1. TlCdB5O10 [P21/c]: r²SCAN cell volume per atom 9.5 Å^3/atom